{"formula": "Co₂CaSi₂", "sg": "I4/mmm", "xc": "r²SCAN", "mass density [g/cm³]": 4.81, "decomposition energy ΔEd (compound minus competing phases) [meV/atom]": -49, "DOS at the Fermi level [per eV per atom]": 0.33}
{"formula": "Cu₂Cd₃As₄O₁₆", "sg": "P1", "xc": "r2SCAN+U", "four-phonon contribution to the total scattering rate of heat-carrying phonons at 300 K (BTE, r2SCAN+U) [%]": 19.1}
{"formula": "Tb4PtZn3", "sg": "P4/mmm", "xc": "r²SCAN", "remark": "4f moments left out", "net spin moment [μB per atom]": 0.0}
{"formula": "Y2GeO5", "sg": "C2/c", "case": "(110) surface", "xc": "r²SCAN", "γ_surf [J/m²]": 1.1}
{"formula": "ThSr₂O₄", "sg": "Pbam", "xc": "r²SCAN", "V/N [A^3/atom]": 17}
{"formula": "PdK₂As₂", "sg": "Cmcm", "xc": "Boltzmann equation in r2SCAN", "relative coherence contribution to the lattice thermal conductivity at 300 K (BTE, r2SCAN) [%]": 12.97, "r2SCAN anisotropy ratio (max/min) of the lattice thermal conductivity κL at 300 K": 1.46, "smallest principal value of the lattice thermal conductivity tensor at 300 K calculated with the r²SCAN functional [W/(m·K)]": 0.69, "r2SCAN average phonon linewidth-to-frequency ratio at 300 K [%]": 4.9, "orientation-averaged phonon thermal conductivity at 300 K from r²SCAN Boltzmann transport calculations [W/(m·K)]": 0.79}
{"formula": "MnTaP", "sg": "Pnma", "xc": "r²SCAN", "mass density [g/cm³]": 11.16, "decomposition energy ΔEd (compound minus competing phases) [meV/atom]": -57, "cohesive energy of the solid [eV atom⁻¹]": 5.64, "DOS at the Fermi level [per eV per atom]": 0.49}
{"formula": "In₃Cu₂La₃", "sg": "Cmcm", "xc": "r²SCAN", "calculated VBM–CBM gap [eV]": 0.0}
{"formula": "MnBa₂Te₃", "sg": "Pnma", "xc": "HSE06", "calculated VBM–CBM gap [eV]": 2.1}
{"formula": "Al₂DyGe₂", "sg": "P-3m1", "xc": "r²SCAN", "spectral bandwidth of optical hyperbolicity [eV]": 0.57, "chroma in the L*a*b* color space": 2, "L* value": 72, "a*": 0.00, "b* (yellowness/blueness)": -2, "minimum plasma energy over polarizations [eV]": 1.83}
{"formula": "Pb5Zr2Ti3O15", "sg": "Pmm2", "xc": "r²SCAN", "mass density [g/cm³]": 7.76, "cohesive energy of the solid [eV atom⁻¹]": 5.88}
{"formula": "CrB-type YGe", "xc": "r2SCAN, with independent particles", "extinction coefficient κ of the film at a wavelength of 365 nm": 2.52, "Re(ñ) of the film at 365 nm": 2.90}